HSE06 run on GdSeF in P4/nmm, tetragonal finished: E_form = -3.05 eV per atom
EV93 run on Cr₅Al in P4/mmm, tetragonal (remark: doubtful) finished: net magnetization = 0.47 μB per atom
PBEsol run on PtNi2Al3 in P4/mmm finished: softest optical mode frequency at q = 0 (negative if unstable) = 92.40 cm-1
PBEsol run on Ca₄AsBiO in I4mm, tetragonal finished: C13 = 25.10 GPa, C33 = 85.09 GPa, C44 = 31.56 GPa, Poisson's ratio (Voigt–Reuss–Hill average) = 0.216, longitudinal wave speed cL in a polycrystal = 4.670 km s⁻¹, polycrystalline transverse sound velocity = 2.812 km s⁻¹
HSEsol run on Zr₂Pt₂GeSi in R3m, rhombohedral finished: calculated direct band gap = 2.097 eV
HSE06 run on BaScAgS₂Se in Cmcm, orthorhombic, external pressure of 3 GPa finished: calculated band gap = 1.92 eV
HSE06 run on NiAuPb₂ in P3̄m1, trigonal, -2.4% (101̄0) biaxial strain (remark: doubtful) finished: energy relative to the unstrained structure = 5.107 meV/atom
PBEsol run on Sc₂PdAuAg₂ in Amm2, orthorhombic finished: volume = 17.5 Å³/atom
TASK run on ScLiS₂ in R3̄m, rhombohedral finished: calculated direct band gap = 3.407 eV
PET-MAD-S 1.6 (machine-learned potential) run on FrCsPb₂F₆ in Fm3̄m, cubic finished: volume = 22.7 Å³/atom
HSEsol run on InGa₂AlO₆ in R3̄, rhombohedral finished: calculated direct band gap = 4.534 eV
SCAN+rVV10 run on CaIrPtO6 in P312 finished: highest spin moment of any atom = 1.297 μ_B
LDA run on RbScSbH in P3m1 finished: E_form = -0.51 eV per atom
r2SCAN run on Sc₄Se₃STe₂ in C2, monoclinic, -1% (010) biaxial strain finished: softest optical mode frequency at q = 0 (negative if unstable) = 29.28 cm-1, average electronic part of the relative permittivity = 9.481, long-wavelength index of refraction (isotropic average) = 3.079
PBEsol run on NaSrP in P4/nmm (remark: without LO-TO splitting) finished: maximum zone-center phonon frequency (no LO-TO splitting) = 275 cm-1
TASK run on Sc₂Se₂Te in Immm, orthorhombic finished: mh* (harmonic average over directions) = 0.283 mₑ